Computed values

With HSE12s, we obtain for RuLi₅O₄ (space group C2/m) a net magnetization of 0.30 Bohr magnetons per atom.
Calculations on Mn₃GeN₂ (space group P6₃/mmc) with DFT-PBEsol yield a net magnetization of 0.69 Bohr magnetons per atom.
Calculations on GdSH (space group P4/nmm) (under an applied pressure of 2 GPa) with BEEF-vdW yield a net magnetization of 2.33 Bohr magnetons per atom.
Calculations on Co5GaAs (space group P4/mmm) with DFT-PBEsol (remark: doubtful: it relaxed to a cell whose proportions differ from the given one's by over 8%) yield a net magnetization of 0.66 Bohr magnetons per atom.
With DFT-r2SCAN, we obtain for Mn6ZnSnN2 (space group P4/mmm) (on the lattice of Mn6ZnGeN2) a net magnetization of 2.01 Bohr magnetons per atom.
Calculations on GdAu2Mg (space group Fm-3m) with DFT-PBEsol yield a net magnetization of 1.79 Bohr magnetons per atom.
With DFT-r2SCAN, we obtain for Pd₂NiCo (space group P6̄m2) (remark: doubtful: two programs disagree under PBEsol) a net magnetization of 0.84 Bohr magnetons per atom.
Calculations on Fe3Co4Pt3 (space group P3m1) with DFT-PBEsol yield a net magnetization of 1.58 Bohr magnetons per atom.
With optPBE-vdW, we obtain for V₂HfSe₆ (space group C2/m) a net magnetization of 0.24 Bohr magnetons per atom.
Calculations on In₃Cu₁₂Fe (space group P4/mmm) (uniaxial ε_[100] = +4.5%, ε⊥ = 0) with DFT-HSE06 yield a net magnetization of 0.21 Bohr magnetons per atom.
Calculations on CmS2 (space group P21/m) (+1.6% uniaxial strain along [001], other dimensions held) with DFT-HSE06 yield a net magnetization of 0.00 Bohr magnetons per atom.
Calculations on MnCr₃Se₈ (space group R3̄m) ((0001) biaxial strain, ε = -3%) with rev-vdW-DF2 yield a net magnetization of 0.80 Bohr magnetons per atom.
Calculations on MnPtPdZn (space group F-43m) (at 4 GPa) with DFT-r2SCAN yield a net magnetization of 1.11 Bohr magnetons per atom.
Calculations on Ga₃CuNd (space group I4mm) with WC yield a net magnetization of 0.68 Bohr magnetons per atom.
With SOGGA, we obtain for FeNiSe (space group P-3m1) (on the lattice of FeNiTe) a net magnetization of 0.99 Bohr magnetons per atom.
With DFT-PBEsol, we obtain for CeIrCoSi2 (space group C2) a net magnetization of 0.08 Bohr magnetons per atom.